compound	symmetry	method	result
K3ZrSe3	C2/m	r2SCAN+rVV10	distance between the nearest zirconium and selenium atoms 2.55 Å; distance between the nearest potassium and selenium atoms 3.08 Å
Mn2WSe4	P1	r²SCAN	distance between the nearest manganese and selenium atoms 2.42 Å; distance between the nearest tungsten and selenium atoms 2.51 Å
UFe2Si2	I4/mmm	r²SCAN	first-neighbor distance r(Si–Si) 2.35 Å; distance between the nearest iron and silicon atoms 2.38 Å; distance between the nearest uranium and silicon atoms 3.04 Å
Fr2RbPuCl6	Fm-3m	r2SCAN+U	distance between the nearest plutonium and chlorine atoms 2.71 Å; distance between the nearest rubidium and chlorine atoms 3.10 Å; distance between the nearest francium and chlorine atoms 4.12 Å